Formula	Symmetry	Functional	Remark	Result
Sn2PtNiTi2	Pm, #6	r2SCAN	-	gap slope with pressure 0.1 meV/GPa; calculated gap slope with log volume -0.02 eV; calculated least direct gap slope with log volume -0.33 eV; hydrostatic bulk modulus 143 GPa
C12H12CoN8O2	P2_1/c, #14	r²SCAN+rVV10	-	gap slope with pressure -29.3 meV/GPa; calculated gap slope with log volume 0.67 eV; calculated least direct gap slope with log volume 0.44 eV; log moment slope with log volume -0.02; hydrostatic bulk modulus 23.0 GPa
Al3FeZn2O8	R-3m, #166	r²SCAN+U	-	gap slope with pressure -4.7 meV/GPa; calculated gap slope with log volume 0.96 eV; calculated least direct gap slope with log volume 0.96 eV; log moment slope with log volume 0.02; hydrostatic bulk modulus 204 GPa
gadolinium ruthenate	Fd-3m, #227	r2SCAN	-	gap slope with pressure -3.3 meV/GPa; calculated gap slope with log volume 0.68 eV; calculated least direct gap slope with log volume 0.20 eV; log moment slope with log volume 0.11; hydrostatic bulk modulus 206 GPa
AgCd2AlO4	I-42m	r2SCAN	-	gap slope with pressure 5.8 meV/GPa; calculated gap slope with log volume -0.63 eV; calculated least direct gap slope with log volume -1.16 eV; hydrostatic bulk modulus 108 GPa
C12H19NO3	P1, #1	r²SCAN+rVV10	-	gap slope with pressure -33.7 meV/GPa; calculated gap slope with log volume 0.37 eV; calculated least direct gap slope with log volume 0.54 eV; hydrostatic bulk modulus 10.9 GPa
Al4CdP4Se	R3m, #160	r2SCAN	-	gap slope with pressure -30.3 meV/GPa; calculated gap slope with log volume 2.47 eV; hydrostatic bulk modulus 81.6 GPa
C2H8Cl6CuNZr	P21/c	r²SCAN+rVV10	-	gap slope with pressure 19.3 meV/GPa; calculated gap slope with log volume -0.31 eV; calculated least direct gap slope with log volume -0.22 eV; hydrostatic bulk modulus 16.1 GPa
GaY3S6	Cmc2_1, #36	r2SCAN	-	gap slope with pressure -30.1 meV/GPa; calculated gap slope with log volume 2.08 eV; calculated least direct gap slope with log volume 2.18 eV; hydrostatic bulk modulus 68.9 GPa
hexaborane(10)	Cmc2_1, #36	r²SCAN+rVV10	-	gap slope with pressure -193 meV/GPa; calculated gap slope with log volume 1.54 eV; calculated least direct gap slope with log volume 1.54 eV; hydrostatic bulk modulus 8.0 GPa
LaSiF7	P2_1/m, #11	r2SCAN	-	gap slope with pressure 62.0 meV/GPa; calculated gap slope with log volume -4.99 eV; calculated least direct gap slope with log volume -4.99 eV; hydrostatic bulk modulus 80.5 GPa
Ag3Tb2CsSe5	Cmcm, #63	r²SCAN+rVV10	4f levels left out	gap slope with pressure 14.3 meV/GPa; calculated gap slope with log volume -0.70 eV; calculated least direct gap slope with log volume -0.70 eV; hydrostatic bulk modulus 48.9 GPa
C4H14Br4N2Sn	P2_1/c, #14	r²SCAN+rVV10	-	gap slope with pressure 59.2 meV/GPa; calculated gap slope with log volume -0.68 eV; calculated least direct gap slope with log volume -1.10 eV; hydrostatic bulk modulus 11.6 GPa
layered perovskite TiYNaO4	Pbcm, #57	r2SCAN	-	gap slope with pressure 26.8 meV/GPa; calculated gap slope with log volume -3.19 eV; calculated least direct gap slope with log volume -3.19 eV; hydrostatic bulk modulus 119 GPa
C12H12N4O3	P-1, #2	r²SCAN+rVV10	-	gap slope with pressure -74.6 meV/GPa; calculated gap slope with log volume 1.13 eV; calculated least direct gap slope with log volume 0.98 eV; hydrostatic bulk modulus 15.1 GPa
Y4N2Te2S	C2/m, #12	r2SCAN	-	gap slope with pressure -32.0 meV/GPa; calculated gap slope with log volume 2.07 eV; calculated least direct gap slope with log volume 1.38 eV; hydrostatic bulk modulus 64.7 GPa
ScFeTeO6	P4_2nm, #102	r²SCAN+U	-	gap slope with pressure 16.9 meV/GPa; calculated gap slope with log volume -3.26 eV; calculated least direct gap slope with log volume -3.18 eV; log moment slope with log volume 0.03; hydrostatic bulk modulus 193 GPa
V4SnS8	F-43m, #216	r2SCAN	-	gap slope with pressure -14.5 meV/GPa; calculated gap slope with log volume 0.87 eV; calculated least direct gap slope with log volume 0.61 eV; log moment slope with log volume 1.04; hydrostatic bulk modulus 59.9 GPa
AlFeCu2O4	P-3m1, #164	r²SCAN+U	-	gap slope with pressure -9.7 meV/GPa; calculated gap slope with log volume 1.58 eV; calculated least direct gap slope with log volume 1.21 eV; log moment slope with log volume 0.07; hydrostatic bulk modulus 162 GPa
C10H13NO2S	P-1, #2	r²SCAN+rVV10	-	gap slope with pressure -7.5 meV/GPa; calculated gap slope with log volume 0.08 eV; calculated least direct gap slope with log volume -0.01 eV; hydrostatic bulk modulus 10.2 GPa
AlTaO4	P21/c	r2SCAN	-	gap slope with pressure 2.5 meV/GPa; calculated gap slope with log volume -0.59 eV; calculated least direct gap slope with log volume -0.59 eV; hydrostatic bulk modulus 232 GPa
ZnBa2TeS5	Cmc2_1, #36	r²SCAN+rVV10	-	gap slope with pressure 10.8 meV/GPa; calculated gap slope with log volume -0.53 eV; calculated least direct gap slope with log volume -0.36 eV; hydrostatic bulk modulus 48.8 GPa
Ba2SrP2O8	R-3m, #166	r2SCAN	-	gap slope with pressure 48.0 meV/GPa; calculated gap slope with log volume -4.00 eV; calculated least direct gap slope with log volume -4.14 eV; hydrostatic bulk modulus 83.3 GPa
C7H7MgNO6	C2/c	r²SCAN+rVV10	-	gap slope with pressure -52.6 meV/GPa; calculated gap slope with log volume 1.20 eV; calculated least direct gap slope with log volume 1.24 eV; hydrostatic bulk modulus 22.7 GPa
rossite CaV2O6·4H2O	-	r2SCAN	-	gap slope with pressure 29.2 meV/GPa; calculated gap slope with log volume -1.23 eV; calculated least direct gap slope with log volume -2.14 eV; hydrostatic bulk modulus 42.1 GPa
Na4Mn2P2O7F6	P2/c, #13	r²SCAN+U	-	gap slope with pressure -39.4 meV/GPa; calculated gap slope with log volume 2.06 eV; calculated least direct gap slope with log volume 0.44 eV; log moment slope with log volume 0.07; hydrostatic bulk modulus 52.2 GPa
C14H16Ag2F6N6O8S2	C2/m, #12	r²SCAN+rVV10	-	gap slope with pressure -30.7 meV/GPa; calculated gap slope with log volume 0.51 eV; calculated least direct gap slope with log volume 0.43 eV; hydrostatic bulk modulus 16.8 GPa
rutile-type calcium bromide	P4_2/mnm, #136	r²SCAN+rVV10	-	gap slope with pressure -13.5 meV/GPa; calculated gap slope with log volume 0.42 eV; calculated least direct gap slope with log volume 0.42 eV; hydrostatic bulk modulus 30.9 GPa
Ba2CdReO6	Fm-3m	r2SCAN	-	gap slope with pressure -2.0 meV/GPa; calculated gap slope with log volume 0.27 eV; calculated least direct gap slope with log volume 0.03 eV; log moment slope with log volume 0.11; hydrostatic bulk modulus 134 GPa
C2H14B2N2	P2_1/c, #14	r²SCAN+rVV10	-	gap slope with pressure 74.8 meV/GPa; calculated gap slope with log volume -0.74 eV; calculated least direct gap slope with log volume -0.65 eV; hydrostatic bulk modulus 9.8 GPa
Cu2FeInSe4	I-42m	r2SCAN	-	gap slope with pressure -8.8 meV/GPa; calculated gap slope with log volume 0.59 eV; calculated least direct gap slope with log volume 0.61 eV; log moment slope with log volume 0.17; hydrostatic bulk modulus 66.5 GPa
molybdenum sesquioxide	R-3c, #167	r²SCAN+U	-	gap slope with pressure -14.4 meV/GPa; calculated gap slope with log volume 2.81 eV; log moment slope with log volume 0.57; hydrostatic bulk modulus 195 GPa